Simulation summary

Q: What does r²SCAN+rVV10 give for the reaction H2O(g) + CH3* → OH* + CH4(g) (exchange with a surface group; the molecule's H atom bonds to the surface group's C atom, and the rest of the molecule stays on the surface) at a surface Ga atom on otherwise clean GaN(11-20) (a neighbouring N bears H, 1.14 nm² cell)?
A: The Δμ⊥ per cell after the step vs. the surface before it (positive outward, any gas product removed) is -0.23 e Å.

Q: What does r²SCAN+rVV10 give for the etch step (*Si)3Si• + SF4(g) → (*Si)3SiF + SF3(g) (the dangling bond taking F from SF4) on H-terminated Si(111) (one H per surface Si atom) (1.15 nm² cell) (remark: a structure isn't fully relaxed)?
A: The change in supercell dipole along the outward surface normal, from the pre-reaction surface to the post-reaction surface free of gaseous products is -0.12 e Å.